Computed values

orthorhombic HfZr₇N₈O₄ (#44)
functional: DFT-HSE06
ΔE_mix vs. I4/mmm Hf₂N₂O and I4/mmm Zr₂N₂O: 0.246 meV atom⁻¹

tetragonal HfZrN₂O (#107)
functional: DFT-r2SCAN
ΔE_mix vs. I4/mmm Hf₂N₂O and I4/mmm Zr₂N₂O: 0.816 meV atom⁻¹